{"formula": "TiIn2MgO6", "sg": "P4/mmm, #123", "xc": "MACE-MPA-0 (machine-learned potential)", "heat of formation [eV atom⁻¹]": -1.84}